When a V_Sn (q = 0) center in a sheet of SnPtO₄ (36-atom cell) is calculated with r2SCAN, the electron affinity is 7.41 eV.
When the (010) surface of LaAsS (space group #62) (7.9 Å film) is calculated with r2SCAN+D3(BJ)-ATM, the electron affinity is 4.26 eV.